DFT results

YNd2Tl3Te6 (C2/m) | r2SCAN+rVV10 | dNN(Y–Te): 3.10 angstrom | dNN(Nd–Te): 3.17 angstrom | dNN(Tl–Te): 3.42 angstrom
K2PS5 (P-1) | r2SCAN+rVV10 | dNN(P–S): 2.00 angstrom | closest S–S contact distance: 2.02 angstrom | dNN(K–S): 3.16 angstrom
Rh2Y3Si3 (Cmcm) | r²SCAN | dNN(Rh–Si): 2.42 angstrom | dNN(Y–Si): 2.91 angstrom
C20H36I2N4NiO2 (P-1) | r2SCAN+rVV10 | dNN(H–C): 1.08 angstrom | dNN(N–C): 1.35 angstrom | dNN(C–O): 1.42 angstrom | dNN(Ni–C): 1.89 angstrom | dNN(Ni–I): 2.51 angstrom
Cu2AgLaF8 (I-4) | r2SCAN+U | dNN(Cu–F): 1.89 angstrom | dNN(La–F): 2.40 angstrom | dNN(Ag–F): 2.51 angstrom
IrCoHf2 (P4/mmm) | r²SCAN | dNN(Hf–Co): 2.76 angstrom | dNN(Hf–Ir): 2.82 angstrom
AgCaGe2 (Pnma) | r²SCAN | closest Ge–Ge contact distance: 2.47 angstrom | dNN(Ag–Ge): 2.65 angstrom | dNN(Ca–Ge): 3.10 angstrom
InRh2Mg2Sc5 (P4/mbm) | r²SCAN | dNN(Sc–Rh): 2.59 angstrom | dNN(Sc–In): 3.05 angstrom | dNN(Mg–Rh): 3.18 angstrom
Hf9Mo4P (P63/mmc) | r²SCAN | dNN(Hf–P): 2.67 angstrom | closest Mo–Mo contact distance: 2.70 angstrom | dNN(Hf–Mo): 2.87 angstrom
C19H17N3 (P-1) | r2SCAN+rVV10 | dNN(C–H): 1.08 angstrom | dNN(C–N): 1.30 angstrom | closest N–N contact distance: 1.36 angstrom | closest C–C contact distance: 1.38 angstrom
MgVF6 (P-1) | r2SCAN+U | dNN(V–F): 1.84 angstrom | dNN(Mg–F): 1.97 angstrom
Ga2Au2Pd (C2/m) | r²SCAN | dNN(Pd–Ga): 2.60 angstrom | dNN(Au–Ga): 2.73 angstrom